formula & symmetry & case & theory & remark & result \\
\hline
InGaAl₂Sb₄ & P4̄2m & substitutional germanium on the indium site, 1 in 6 & r2SCAN+SOC & - & N(E) within ~0.4 eV of EF 0.395 states/eV per atom \\
SrCu₂O₃ & Cmmm & - & vdW-DF2 & - & N(E) within ~0.4 eV of EF 0.308 states/eV per atom \\
BaSrSn₂Se₄ & P2/m & substitutional germanium on the tin site (site 1 of 2), 1 in 8 & hybrid DFT (HSE06) & - & calculated maximum gap around the Fermi energy 1.656 eV; calculated HOMO-LUMO energy gap ΔEHL 1.656 eV \\
Sn4SiGe5 & Cm & - & revTPSS & - & N(E) within ~0.4 eV of EF 0.091 states/eV per atom \\
WSnS₄ & - & substitutional aluminum on the tin site in a sheet, 1 in 6 & DFT-PBEsol & doubtful & N(E) within ~0.4 eV of EF 0.379 states/eV per atom \\
Fe₂NiB₂ & P4/mbm & substitutional cobalt on the iron site, 1 in 16 & DFT (r2SCAN) & doubtful: it includes the strain energy of another functional's geometry & substitutional energy 0.10 eV \\
HfZr₂S₄Se₂ & P3m1 & substitutional lutetium on the hafnium site, 1 in 4 & PET-OMat-S+D3(BJ) (machine-learned potential) & - & substitutional energy 0.05 eV \\
V₈Co & I4/mmm & neutral antisite cobalt on the vanadium sublattice (next to 1 Co and 13 V), 27-atom cell & DFT (r2SCAN) & - & N(E) within ~0.4 eV of EF 1.040 states/eV per atom \\
Sc₆FeRu₈Sn₃ & Cm & middle pair & DFT (r2SCAN) & - & shortest Fe···Fe pair distance d_min 4.507 angstrom \\
Zr3Te2 & I4/mmm & - & HISS & - & N(E) within ~0.4 eV of EF 0.382 states/eV per atom \\
Bi₅Se₈ & F4̄3m & (001) face, 11.9 Å film & DFT (LDA) & - & surface formation energy 0.22 J m-2 \\
CdZn2S3 & P31m & (10-10) surface, 5.8 Å film & DFT-PBEsol & - & ionization energy 6.00 eV \\